DFT results

[hybrid DFT (HSE06)] NaYSe₂ (space group C2/m): calculated bandgap energy = 1.87 eV